a mean-field microkinetic model on r2SCAN+rVV10//rev-vdW-DF2 (worse than guessing on published processes) run on thermal ALD of Ru on Ru(10-15) from Ru(PhEt)(chd), then O2, then H2, doses: 10 Pa for 2 s then 100 Pa for 10 s then 100 Pa for 10 s, with 5 s purges, PhEt: ethylbenzene, chd: 1,3-cyclohexadiene (remark: this model missed its lab check; every site acts as a step edge in the model; the precursor already loosens a ligand as it lands; the model has no sink for the precursor's carbon, so any that stays limits growth; the window has gaps) finished: ALD window start temperature (temperature scan 50 to 400 °C) = 50 °C
a mean-field microkinetic model on rev-vdW-DF2 (worse than guessing on published processes) run on IrCp(CO)₂-based thermal ALD of Ir on the Ir(100) substrate with O3 as the reactant gas, doses: 10 Pa for 2 s then 100 Pa for 10 s, with 5 s purges (remark: this model missed its lab check; the precursor already loosens a ligand as it lands; the model has no sink for the precursor's carbon, so any that stays limits growth; rests on which adsorbates are assumed to crowd each other; the precursor may go on decomposing, so the real window may end far lower; the film may be impure) finished: ALD window start temperature (temperature scan 50 to 400 °C) = 75 °C
a mean-field microkinetic model on rev-vdW-DF2 (worse than guessing on published processes) run on Ni(acac)2–HI–H2 thermal ALD process for Ni on Ni(111), doses: 10 Pa for 2 s then 100 Pa for 10 s then 100 Pa for 10 s, with 5 s purges, acac: acetylacetonate (remark: this model missed its lab check; may miss an oxide, with no Hubbard U; the model has no sink for the precursor's carbon, so any that stays limits growth; rests on which adsorbates are assumed to crowd each other; the precursor may go on decomposing, so the real window may end far lower; the film may be impure; by-products leave only because the model's crowding weakens their binding) finished: ALD window start temperature (temperature scan 50 to 400 °C) = 225 °C
a mean-field microkinetic model on r2SCAN+rVV10//rev-vdW-DF2 (worse than guessing on published processes) run on thermal ALD of Rh on Rh(100) using Rh(acac)(cod) and H2, doses: 10 Pa for 2 s then 100 Pa for 10 s, with 5 s purges, acac: acetylacetonate, cod: 1,5-cyclooctadiene (remark: this model missed its lab check; the model has no sink for the precursor's carbon, so any that stays limits growth) finished: ALD window start temperature (temperature scan 50 to 400 °C) = 300 °C